compound  symmetry  system  method  remark  result
amorphous 5:1:3 indium-gallium-zinc oxide  -  In atom (with a share of the trapped electrons; neighbours O at 2.22, 2.22, 2.24 and 2.24 Å; nearest metal In at 2.75 Å; 3.97 Å from the defect) at interstitial H (charge -1; as a hydroxyl; nearest metals Zn at 2.6 Å, In at 2.6 Å, Zn at 3.0 Å, In at 3.0 Å and In at 3.2 Å)  r²SCAN  not checked against measurements; a learned potential made the glass; it may ionize in a larger cell; metals trap two of the electrons, and in HSE06 such forms are almost never as stable as charge +1; includes a lasting rearrangement of the glass; without the cell's charged background, about 0.2 eV higher per unit of positive charge; with the core hole its sign may differ  initial-state In 1s binding-energy shift (relative to its element's mean in the defect-free film) 0.38 eV; initial-state In 1s binding-energy shift (relative to the same atom without the defect) 0.19 eV
native tungsten oxide, modeled as amorphous WO3 with 4.1 OH groups per nm², relative to amorphous SiO2 with 4.1 OH groups per nm²  -  initial uptake of (cyclopentadienyl)trimethoxohafnium with no inhibitor, p_precursor = 10 Pa  transition-state theory on r2SCAN+rVV10 (no better than guessing on published processes)  this method missed its lab check on sticking probabilities; first steps on ideal surfaces, not a film's selectivity; one patch of a glass that a learned potential made; the slab has a lower form; this approach missed its lab check on selectivity; uptake on oxidised W may be too high  log10 of the uptake rate on oxidised W over that on SiO2 (150 °C) 0.0; log10 of the uptake rate on oxidised W over that on SiO2 (250 °C) 0.0; log10 of the uptake rate on oxidised W over that on SiO2 (350 °C) 0.6
Mn at the Σ3 (111)[1-10] STGB in bcc Mo  -  occupying Mo lattice sites, 5.82 solutes per nm²  GGA-PBEsol  the functionals differ on the solute's moment  magnetic moment of the Mn solute 0.00 μB
HCl* → Cl* + H* on Co/Si-terminated CoSi(100)  -  -  harmonic transition-state theory on RPBE//rev-vdW-DF2  -  log10 of the forward rate constant in s⁻¹ (200 °C) 12.5; log10 of the forward rate constant in s⁻¹ (300 °C) 12.5; log10 of the forward rate constant in s⁻¹ (400 °C) 12.6; log10 of the backward rate constant in s⁻¹ (300 °C, per site at unit coverages) 5.5; log10 of the reaction probability per collision from the gas (300 °C) -2.0
reaction CH2FCH2(g) + e⁻ → CH2F⁺(g) + CH2(g) + 2e⁻  -  parent molecule: 2-fluoroethyl radical  CCSD(T)//ωB97X-D3(BJ)  not checked against measurements  thermochemical threshold energy at 0 K 13.24 eV
B-doped wurtzite Al0.75Sc0.25N with B on 8.33% of cation sites  -  (0001)-oriented film at +1% epitaxial strain, biaxial, one Al32Sc12B4N48 special quasirandom structure, uniform switching through the hexagonal layered (h-BN-type) phase  r²SCAN  the same calculation in r2SCAN+rVV10 missed its lab check; real films switch at far lower fields  intrinsic coercive field from the path's steepest slope (forward) 17.9 MV/cm; intrinsic coercive field from the path's steepest slope (backward) 20.6 MV/cm
GaN  -  N monovacancy (V_N), overall spin moment 0 μB when the defect charge is +1, 1 μB when it is 0  HSE  such barriers missed their lab check, and real ones can be far lower  classical capture barrier from the configuration-coordinate curves (electron capture at charge +1) 0.14 eV; classical capture barrier from the configuration-coordinate curves (hole capture at charge 0) 1.97 eV
Al-terminated θ-CuAl2(110)/O/Al2-terminated θ-CuAl2(110) junction with 14.7 O atoms/nm²  -  lower layer first, close-packed rows parallel  RPBE  the same calculation in r2SCAN missed its lab check; an idealized interface; the parted faces rebuild; a lower structure may exist  work of separation (at the weakest cut) 0.99 J/m²
gaseous NHF2  -  name: difluoroamine  ωB97M-V//ωB97X-D3(BJ)  -  vertical ionization energy 12.23 eV
rutile TiO2  P42/mnm  Pd on Ti's site  HSE  a charge may not be stable  zero phonon line (hole capture at charge -1) 1.91 eV; relaxation energy (hole capture at charge -1) 1.01 eV; mean phonon energy (hole capture at charge -1) 79 meV; lower bound on the Huang Rhys factor (hole capture at charge -1) 12.8; classical barrier to nonradiative capture (hole capture at charge -1) 0.20 eV; emission peak if radiative (hole capture at charge -1) 0.90 eV
CHNC on Ni-terminated delta-Ni2Si(100) (axes b < a < c)  -  -  RPBE//rev-vdW-DF2  the same calculation in rev-vdW-DF2 missed its lab check  formation energy (against CH4(g), NH3(g) and H2(g)) 4.84 eV
V3GeN  Cmcm  r2SCAN structure, axes a < c < b  LAK + Boltzmann transport with a constant mean free path  the same calculation in r2SCAN missed its lab check; a lower, magnetic state may exist; a component's sign depends on the scattering that is assumed  ordinary weak-field Hall coefficient at 295 K (negative if electron-like) (field along a) 0.224 ×10⁻¹⁰ m³/C; ordinary weak-field Hall coefficient at 295 K (negative if electron-like) (field along b) -0.931 ×10⁻¹⁰ m³/C; ordinary weak-field Hall coefficient at 295 K (negative if electron-like) (field along c) -3.81 ×10⁻¹⁰ m³/C; ordinary weak-field Hall coefficient at 295 K (negative if electron-like) (averaged over directions) -1.50 ×10⁻¹⁰ m³/C
InP  -  As dopant on an In site (As_In), neutral defects at 1e20 cm⁻³  HSE06 (partly with r2SCAN force constants) + T-matrix and Boltzmann transport  the same calculation in r2SCAN missed its lab check; from a small supercell, whose images affect the defect strongly  mean phonon-defect scattering rate from the mass change alone (0.5 THz) 0.0055 ns⁻¹; mean phonon-defect scattering rate from the mass change alone (1 THz) 0.11 ns⁻¹; mean phonon-defect scattering rate from the mass change alone (1.5 THz) 0.88 ns⁻¹; mean phonon-defect scattering rate from the mass change alone (2 THz) 6.2 ns⁻¹; mean phonon-defect scattering rate from the mass change alone (3 THz) 34 ns⁻¹
an isolated pair of neutral Se and W atoms  -  lowest electronic state found, spin-unrestricted  scalar-relativistic r2SCAN  -  net number of unpaired spins (0.35 Å apart) 0.00; net number of unpaired spins (0.4 Å apart) 2; net number of unpaired spins (0.45 Å apart) 2; net number of unpaired spins (0.5 Å apart) 0.00; net number of unpaired spins (0.6 Å apart) 0.00; net number of unpaired spins (0.7 Å apart) 0.00
atomic I adsorbed on Si-terminated C54-TiSi2(111) precovered with 17.6 Si per nm²  -  1.36 nm² cell  rev-vdW-DF2  the surface itself rearranges; the layer rearranges into a lower form than its reference; the layer has a lower arrangement that the search missed; the search may have missed a lower arrangement of the layer  shortest bond from adsorbate I to surface Si 2.50 Å
the reaction HBr* + O* → OH* + Br* on Si-terminated Mo3Si(110)  -  -  harmonic transition-state theory on rev-vdW-DF2  this method missed its lab check on barriers; no saddle was found on the path  log10 of the backward rate constant in s⁻¹ (300 °C, per site at unit coverages) 4.6